## O4 Ta1 Yb1 (I4$_{1}$/amd, no. 141)
r²SCAN results
elastic constant C13: 93.74 GPa
elastic constant C33: 274.4 GPa
elastic constant C44: 12.83 GPa
Poisson's ratio (Hill average): 0.395